optB86b-vdW predicts that Pd$_{2}$WHfSi$_{2}$ (space group No. 31) (remark: doubtful: it includes the strain energy of another functional's geometry) has an enthalpy of mixing ΔH$_{mix}$ from the Pnma end members WPdSi and HfPdSi of -10.53 meV atom⁻¹.